ScCuPb in F-43m by r2SCAN → shear modulus of elasticity 53 GPa, modulus of elasticity 131 GPa